Calculated properties

SnCu₂Au₂Sb (space group I4mm) by GGA-PBEsol (remark: without LO-TO splitting) -> highest optical phonon frequency at Γ 184 cm-1
ScGaZnO4 (space group R3m) by rVV10 -> V/N 11.8 A^3/atom
SrYGa2 (space group Amm2) by GGA-PBEsol -> polycrystalline longitudinal elastic wave velocity vl 4.012 km/s, shear sound speed (polycrystalline) 2.327 km/s, Debye temperature (elastic) 258.0 K
Pb₂BaTe₃ (space group P3̄m1) by GGA-PBEsol -> formation energy from the elements -0.82 eV atom⁻¹
ZnPtYLa (space group Amm2) by HSE -> computed bandgap 0.00 eV
Ti2ZnGa3 (space group R-3m) by r²SCAN -> product of resistivity and electron mean free path along the c direction 22.79 10⁻¹⁶ Ω m²
Bi₂ZrHf₃P₂ (space group P3m1) by PET-OMAD-S (machine-learned potential) -> V/N 20.9 A^3/atom
tin dichloride (SnCl₂) (space group C2/m), ε_biax = -1.2% in the (100) plane by r²SCAN+rVV10 (remark: without LO-TO splitting) -> highest optical phonon frequency at Γ 242 cm-1